DFT results

rev-vdW-DF2 with spin-orbit coupling predicts that a parallel bilayer of MoSi2N4 in AbBcBbA BcCaCcB stacking (under a vertical pressure of 1 GPa, sites lettered from the bottom, anions in capitals) (remark: not checked against measurements) has a difference in mean electrostatic potential at the atomic sites (upper layer minus lower) of 164.7 mV.